MgAlBF8 (Cm, no. 8)
functional: vdW-DF2
ΔH_mix relative to MgB2F8 (C2/m) and MgAl2F8 (C2/m): 10.87 meV atom⁻¹